We ran r²SCAN + T-matrix on H replacing O (H$_{O}$) in monoclinic ZrO$_{2}$ in P2$_{1}$/c (threefold-coordinated O site, -1 charge state) (remark: not checked against measurements; the defect's scattering is probably a little low; a charged defect's resonance can depend on the cell's size; the change in the bonds probably reaches beyond the atoms calculated; the host's anharmonic force constants fit less well than usual; sensitive to a small gap between the defect's levels) and found that its lowest frequency of resonant phonon scattering, identified from phase shifts, sharp or broad is 6.5 THz.

We ran HSE06 (partly with r²SCAN force constants) + T-matrix on vanadium replacing Zn in rhombohedral ZnInGaO$_{4}$ in R3m (ordered model, q = +3) (remark: not checked against measurements; the defect's scattering is probably a little low; a charged defect's resonance can depend on the cell's size; the real, disordered material conducts heat much less well) and found that its lowest frequency of resonant phonon scattering, identified from phase shifts, sharp or broad is 2.1 THz.

We ran HSE06 (partly with r²SCAN force constants) + T-matrix on substitutional Ce (Ce$_{C}$) in cubic diamond (C) (in the q = +2 charge state) (remark: not checked against measurements; from a small supercell, whose images affect the defect strongly) and found that its lowest frequency of resonant phonon scattering, identified from phase shifts, sharp or broad is 5.2 THz.

When O replacing As (O$_{As}$) in GaAs (q = -1, O displaced from the lattice site after relaxation) is calculated with HSE06 (partly with r²SCAN force constants) + T-matrix (remark: not checked against measurements; the defect's scattering is probably a little low; a charged defect's resonance can depend on the cell's size; from a small supercell, whose images affect the defect strongly), the lowest frequency of resonant phonon scattering, identified from phase shifts, sharp or broad is 1.2 THz.